Simulation summary

| Crystal | Space group | System | Method | Remark | Result |
|---|---|---|---|---|---|
| delafossite PtCoO₂ | - | (112̄0) face, 5.6 Å slab | DFT-PBEsol | - | avg. NN distance r_NN 1.875 Å; vertical distance between the film's topmost and bottommost nuclei 4.188 Å; shortest nearest-neighbor distance 1.835 Å |
| hcp titanium | - | (0001) face, 15.8 Å slab | DFT (LDA) | - | avg. NN distance r_NN 2.732 Å; vertical distance between the film's topmost and bottommost nuclei 13.39 Å; shortest nearest-neighbor distance 2.683 Å |
| HfMoC | P3m1, trigonal | (112̄0) face, 6.3 Å slab | DFT-PBE | - | avg. NN distance r_NN 2.096 Å; vertical distance between the film's topmost and bottommost nuclei 4.734 Å; shortest nearest-neighbor distance 1.984 Å |
| HfTiO4 | Pc | - | DFT-PBEsol | - | avg. NN distance r_NN 1.914 Å; cell angle beta (conventional cell) 96.79 degrees |
| monoclinic ZrO2 | P21/c | (001) surface, 5.3 Å film | DFT-PBE | doubtful: the cells may differ in a second way, such as a distortion that only some of them made, so their differences needn't come from the stated change | avg. NN distance r_NN 1.994 Å; vertical distance between the film's topmost and bottommost nuclei 4.507 Å; shortest nearest-neighbor distance 1.979 Å |
| γ-TiCu | P4/nmm | (110) surface, 8.8 Å film | DFT-PBE | - | avg. NN distance r_NN 2.561 Å; vertical distance between the film's topmost and bottommost nuclei 6.574 Å; shortest nearest-neighbor distance 2.537 Å |
| In₃P₂Sb | Imm2, orthorhombic | (0 1 0) face, 12.9 Å slab | DFT-PBEsol | - | avg. NN distance r_NN 2.580 Å; vertical distance between the film's topmost and bottommost nuclei 11.27 Å; shortest nearest-neighbor distance 2.535 Å |
| TiVO₄ | Pc, monoclinic | (0 1 0) face, 4.6 Å slab | DFT-PBEsol | - | avg. NN distance r_NN 1.791 Å; vertical distance between the film's topmost and bottommost nuclei 4.188 Å; shortest nearest-neighbor distance 1.770 Å |
| CaAl2Ge2 | P-3m1 | (10-11) surface, 6.5 Å film | DFT-PBE | - | avg. NN distance r_NN 2.603 Å; vertical distance between the film's topmost and bottommost nuclei 6.272 Å; shortest nearest-neighbor distance 2.453 Å |
| beta-gallium telluride | - | 2D sheet, 3-layer stack | PBE+D3(BJ) | - | avg. NN distance r_NN 2.563 Å; geometric thickness (center to center of the outermost atoms) 21.70 Å; avg. interlayer spacing 8.346 Å |
| L10-ordered MnGa | - | (1 1 0) face, 5.6 Å slab | DFT (LDA) | - | avg. NN distance r_NN 2.528 Å; vertical distance between the film's topmost and bottommost nuclei 3.979 Å; shortest nearest-neighbor distance 2.489 Å |
| K₄IrO₄ | I4/m, tetragonal | (1 0 0) face, 7.8 Å slab | DFT-PBEsol | - | avg. NN distance r_NN 2.234 Å; vertical distance between the film's topmost and bottommost nuclei 7.877 Å; shortest nearest-neighbor distance 1.899 Å |